Computed values

rhombohedral Y2AsTe in R-3m; PBEsol; incompressibility 74 GPa
tetragonal Al2ZnSe4 in I-4; PBEsol; incompressibility 43 GPa [experiment: bulk modulus 43.7 GPa (defect chalcopyrite, second-order Birch-Murnaghan fit, high-pressure X-ray diffraction)]
orthorhombic Ti3Y in Cmcm; PET-OMat-S (machine-learned potential); incompressibility 73 GPa
monoclinic In2AlCo6Sc3 in C2/m; PBEsol; incompressibility 150 GPa
tetragonal PdRhTa2 in P4/mmm; HSE06; incompressibility 238 GPa
Nb2Ru6B in Fm-3m; PBEsol; incompressibility 297 GPa
tetragonal NbZrCN in P4/mmm; PBEsol; incompressibility 290 GPa
rhombohedral NbZrP2 in R3m; MACE-MPA-0 (machine-learned potential); incompressibility 109 GPa
orthorhombic MoTi3 in Immm; HSE06; incompressibility 146 GPa
trigonal Ga2Pd2HfLa in P-3m1; MACE-MPA-0 (machine-learned potential); incompressibility 86 GPa
tetragonal CoFeSi2 in P4/mmm; MACE-MPA-0 (machine-learned potential); incompressibility 333 GPa
orthorhombic ordered GaAs0.8P0.2 in Imm2; PET-OMat-S (machine-learned potential); incompressibility 63 GPa
Ge3S5Se in R3; rVV10; incompressibility 40 GPa
rhombohedral Y2SeH4 in R-3m; PBEsol; incompressibility 89 GPa
tetragonal TiNaRb2OF5 in I4mm; PBEsol; incompressibility 43 GPa
Li3PS3 in R3m; PBEsol; incompressibility 32 GPa
monoclinic MgCaSrSe3 in C2/c; PET-OMat-S (machine-learned potential); incompressibility 47 GPa
SrAu in R-3m; PBEsol; incompressibility 26 GPa
monoclinic InLu2Sc6S3 in C2/m; MACE-MPA-0 (machine-learned potential); incompressibility 62 GPa
rhombohedral PbAuAs in R3m; PBEsol; incompressibility 38 GPa
Sn2Pb2S3Se in Cm; PBEsol; incompressibility 55 GPa
rhombohedral Pt3Ca2Sb in R-3m; MACE-MPA-0 (machine-learned potential); incompressibility 100 GPa
orthorhombic Zr3MgN in Pmmm; HISS; incompressibility 110 GPa
hexagonal LiIBr2 in P63/mmc; SevenNet-l3i5 (machine-learned potential); incompressibility 15 GPa
trigonal AlGa2BSb4 in P3m1; LDA; incompressibility 63 GPa
tetragonal CoCuSr2Si2 in P-4m2; PBEsol; incompressibility 28 GPa
cubic ordered AlW0.5Mo0.5 in Fm-3m; EAM (force field) (remark: doubtful: the cell is unstable against strain in DFT); incompressibility 175 GPa
Ti2Pt2GeSi in R3m; PET-OMat-S (machine-learned potential); incompressibility 158 GPa
rhombohedral Zn4Mg3S7 in R3m; PET-OMat-S (machine-learned potential); incompressibility 62 GPa
hexagonal BeRbSb in P-6m2; AM05; incompressibility 31 GPa
tetragonal Zn3BeS4 in I-42m; PBEsol; incompressibility 83 GPa
hexagonal SnNiZr in P63mc; MACE-MPA-0 (machine-learned potential); incompressibility 125 GPa